As measured, MnNiF6 (R-3) has a saturation moment per atom of 0.569 μB (LiSbF6 type, 4.2 K, magnetization vs 1/H). With r²SCAN, we obtain for rhombohedral MnNiF6 (R-3, #148) a magnetic moment of 0.62 μ_B/atom.
With r²SCAN, we obtain for Pr2CoAlO6 (P2/c) a ΔHf of -3.02 eV/atom.
With r²SCAN, we obtain for Ta3Mn8Al5 (I4/mmm) a density ρ of 7.96 g/cm^3, a decomposition energy ΔEd (compound minus competing phases) of 18 meV per atom, a cohesive energy (E_coh) of 4.47 eV/atom and a density of states at the Fermi level of 0.45 per eV per atom.
With r2SCAN+rVV10, we obtain for monoclinic HfMgTl2S4 (C2/c, #15) an atomic volume of 22.8 A^3/atom.
With HSE, we obtain for pyrochlore Ti2Y2O7 (Fd-3m, #227) a calculated minimum direct band gap of 4.52 eV.
Calculations on hexagonal BaLiBr3 (P63/m, #176) with HSEsol yield a calculated minimum direct band gap of 5.81 eV, a density ρ of 4.76 g/cm^3 and a decomposition energy ΔEd (compound minus competing phases) of 48 meV per atom.
Calculations on monoclinic MoFeBr2Cl4 (C2/c, #15) with r2SCAN+U+rVV10 yield an atomic volume of 25.4 A^3/atom.
Calculations on malayaite (SnCaSiO5) with HSE yield a calculated Eg of 5.33 eV.
Calculations on monoclinic TaK3Se6 (C2, #5) (spin-unpolarized) with r²SCAN yield an atomic volume of 32.7 A^3/atom.
With r²SCAN, we obtain for trigonal SnNaSb (P3m1, #156) a ΔHf of -0.31 eV/atom.
Calculations on Rb2NiPdF6 (I4/mmm) with r2SCAN+U yield a magnetic moment of 0.00 μ_B/atom.
With GGA-PBE, we obtain for cubic MgAgF3 a density ρ of 4.95 g/cm^3, a decomposition energy ΔEd (compound minus competing phases) of 16 meV per atom and a cohesive energy (E_coh) of 3.97 eV/atom.
Calculations on Nb9O18I10 (P-1) with r2SCAN+rVV10 yield an atomic volume of 24.3 A^3/atom.
Calculations on triclinic Cr3O8 (P-1, #2) with r2SCAN+U yield a density ρ of 3.13 g/cm^3 and a decomposition energy ΔEd (compound minus competing phases) of 59 meV per atom.
With GGA-PBE, we obtain for monoclinic Cr7Cs2As6 (C2/m, #12) a magnetic moment of 0.00 μ_B/atom.
With GGA-PBE, we obtain for HfFeP (Pnma) a modulus of rigidity of 125.6 GPa and a Young's modulus of 315 GPa.